crystal & symmetry & method & energy relative to the I41/amd phase [meV atom⁻¹] \\
\hline
scheelite-type YVO4 & I41/a & RPA@r²SCAN & 14.62 \\